| formula | system | functional | average distance from strontium to the coordinated carboxyl oxygen [Å] | mean Sr–O(H2O) bond length [Å] | number of solute–H···OH₂ hydrogen bonds to the outer waters | total number of HBs accepted from the outer solvating waters |
|---|---|---|---|---|---|---|
| aqueous [Sr(C4H5O6)(H2O)7]⁺ ion | dodecahedral, singlet, ligand bound by 1 carboxyl O, protonated at alcohol O ×2 and carboxyl O; ligand, in any protonation state: L-tartrate | B3LYP-D4/C-PCM with 12 explicit outer waters | 2.562 | 2.670 | 13 | 9 |